1. Ba3Mn2RuO9 (R3m): r2SCAN+U mass density 6.34 g cm⁻³, E_hull (compound itself excluded from the hull) 12 meV per atom
2. LaFe12B6 (#166): r²SCAN mass density 7.13 g cm⁻³, E_hull (compound itself excluded from the hull) 78 meV per atom, crystal binding energy relative to isolated atoms 5.27 eV atom⁻¹, N(EF) 0.61 per eV per atom